DFT results

At the PBE+D4 level, Ag1 Br2 Cu1 (R3m) shows a computed maximum bandgap in the neighbourhood of the Fermi energy of 0.383 eV and a computed energy separation between the highest filled and lowest empty states of 0.383 eV.
According to PBE0@PBE, a neutral O self-interstitial (O$_{i}$) in ferroelectric LiNbO$_{3}$ (supercell size: 40 atoms) has a computed maximum bandgap in the neighbourhood of the Fermi energy of 5.598 eV and a computed energy separation between the highest filled and lowest empty states of 5.598 eV. As measured, undoped LiNbO3 (R3c) has an optical gap of 3.8 eV (optical absorption).
According to hybrid DFT (HSE06), KNaLi2Se2 (P4mm) (under +1% of biaxial strain in the (001) plane) has a computed maximum bandgap in the neighbourhood of the Fermi energy of 3.074 eV and a computed energy separation between the highest filled and lowest empty states of 3.074 eV.
According to HSE06@PBE, a neutral Cd-on-Pb antisite defect (Cd$_{Pb}$) in Br4 Cd1 Pb1 (P2/m) (supercell size: 24 atoms) has a computed maximum bandgap in the neighbourhood of the Fermi energy of 3.465 eV and a computed energy separation between the highest filled and lowest empty states of 3.465 eV.
According to TPSS, a substitutional N impurity at the O site (N$_{O}$) (next to 1 Sb and 1 Ta) in K2 O6 Sb1 Ta1 (P4/mmm) (dopant: N, 8.33%) has a computed maximum bandgap in the neighbourhood of the Fermi energy of 0.373 eV.
At the hybrid DFT (HSE06) level, TiSnSe4 (P3m1) shows a computed maximum bandgap in the neighbourhood of the Fermi energy of 0.451 eV and a computed energy separation between the highest filled and lowest empty states of 0.451 eV.
At the HSEsol level, a neutral O vacancy (next to 1 Ge and 2 Sn) in Sn2GeSiO8 (P2/m) (48-atom cell) shows a computed maximum bandgap in the neighbourhood of the Fermi energy of 2.631 eV and a computed energy separation between the highest filled and lowest empty states of 2.631 eV.
According to DFT-PBE, Ba1 O6 Sr1 Ti2 (Cm) has a computed maximum bandgap in the neighbourhood of the Fermi energy of 2.110 eV and a computed energy separation between the highest filled and lowest empty states of 2.110 eV. As measured, Ba0.5Sr0.5TiO3 (alloy, Pm-3m) has an optical gap of 3.2 eV (film, spin-coated at 8000 rpm on Si, annealed at 850 C, Tauc plot from reflectance).